DFT (PBEsol) predicts that the band of the symmetric Si-O stretch of O bonded to two Si (mixed with the skeletal bend at Si bonded to C, Cl and two O; the higher in wavenumber of 2 such; 3 modes per cell) at the reacting site after the step O-H* + O-Si(nPr)Cl2* → (O)2Si(nPr)Cl* + HCl (earlier: Si(nPr)Cl3 binds at O-H and loses Cl as HCl) on amorphous SiO₂ with a surface OH density of 4.1 nm⁻² (1.5 nm² supercell) (remark: not checked against measurements; one small patch, and a learned potential made the glass; the product may have lower forms; less sure, as it couples to atoms that were held; rough, from few k-points) has an in-plane IR intensity per cell (x + y) of 130 km/mol.